DFT results

crystal, space group, system, theory, remark, result
Hg5 S4 Se1, Cm, -, N12-SX, -, calculated band gap 0.19 eV
Cu1 Na1 Se1, Cmcm, 8 GPa, r2SCAN+D3(BJ)-ATM, -, total (electronic + ionic) dielectric constant 10.4
Sc4P3N, Pm-3m, -, PBEsol, -, Hill shear modulus 78.05 GPa; Hill-averaged Young's modulus 190.9 GPa; ω_max(Γ) of the simulation cell 392.9 cm⁻¹; ν (Hill average) 0.223; longitudinal wave velocity of the polycrystalline aggregate 7.788 km/s; polycrystalline transverse sound velocity 4.649 km/s
As2 In3 Sb1, P31m, -, PBEsol, -, "lowest q = 0 optical phonon frequency ν_opt (minus sign if imaginary) 33.85 cm⁻¹; average κL at room temperature 9.189 W/m·K; κL (⊥ c, 300 K) 9.069 W/m·K; κL,c(300 K) 9.429 W/m·K; directionally averaged lattice thermal conductivity at room temperature without isotope scattering 9.210 W/m·K"
Ta2Si, I4/mcm, -, SevenNet-l3i5 (machine-learned potential), -, mean atomic volume 16.3 Å³ per atom
Cu2 S3 Si1, Imm2, -, r2SCAN, -, conduction-band effective mass 0.40 m_e
Bi1 Lu3 O3, C2/m, -, MACE-MPA-0 (machine-learned potential), doubtful: it relaxed to a cell whose proportions differ from the given one's by over 8%, bulk modulus K 91 GPa
Cu2 In1 Pt1, P4/mmm, -, r2SCAN, -, formation energy from the elements -0.24 eV per atom
Ba1 Ca2 N8 Sr1, P2, -, r2SCAN+D4, doubtful: it includes the strain energy of another functional's geometry, formation energy from the elements -0.69 eV per atom
Ag1 Co3 Mo2, P-6m2, in the Mo2Co3Ni lattice, r2SCAN, -, magnetic moment per atom 0.57 μB per atom
Ga2 Hf2 O7, C2/m, -, HSE06, -, formation energy from the elements -2.65 eV per atom
Bi1 S3 Sc1, P21/m, -, PBEsol, -, formation energy from the elements -1.16 eV per atom